Simulation summary

We ran r2SCAN on tellurium [R3̄, no. 148] and found that its Voigt–Reuss–Hill shear modulus is 10.31 GPa, its aggregate Young's modulus Y (VRH) is 24.07 GPa, its relative energy E_rel (reference: P3121 structure) is 22.27 meV per atom, its Poisson's ratio (Voigt–Reuss–Hill average) is 0.167 and its polycrystalline longitudinal sound velocity is 2.119 km s⁻¹. In experiments on Te (P3121), the longitudinal speed of sound is 2610 m/s. In experiments on Te (hexagonal, P3121), the Young's modulus is 42 GPa and the Poisson's ratio is 0.33. In experiments on Te (trigonal, P3121), the shear modulus is 16 GPa.